DFT results

crystal & space group & system & functional & result \\
\hline
TiPtSSe$_{3}$ & Pm, monoclinic & - & HSE06+D3(BJ) & calculated lowest direct band-gap energy E$_{dir}$ 0.762 eV \\
GaAlS$_{3}$ & Cc, monoclinic & under uniaxial strain of +1.5% in the [001] direction, other dimensions fixed & SOGGA11-X & calculated lowest direct band-gap energy E$_{dir}$ 5.209 eV \\
ordered MgAs$_{0.5}$P$_{3.5}$ & P1, triclinic & biaxial ε$_{∥}$ = +1%, (001) plane & PBEsol0+SOC & calculated lowest direct band-gap energy E$_{dir}$ 1.800 eV; elastic strain energy 1.477 meV atom⁻¹; mean in-plane stress σ$_{∥}$ (positive = tensile) 1.185 GPa \\
H$_{3}$SBr & R3m, rhombohedral & uniaxial [1-100] strain of -1.5% & optB88-vdW & calculated lowest direct band-gap energy E$_{dir}$ 4.904 eV \\